Task: estimate the LAK on r2SCAN geometries result for an O atom (bonded to 3 In and 1 Ga; 3.50 Å from the defect) at an O vacancy (charge +2; the missing O was bonded to 2 Ga and 1 Zn; nearest metals Zn at 2.3 Å, Ga at 2.5 Å, Ga at 2.7 Å, In at 3.3 Å and Ga at 3.8 Å) in amorphous InGaZnO4 of low density (5.24 g/cm³) (remark: such values missed their lab check; a learned potential made the glass; includes a lasting rearrangement of the glass).
Answer: ¹⁷O NMR quadrupolar coupling parameter C_Q -2.33 MHz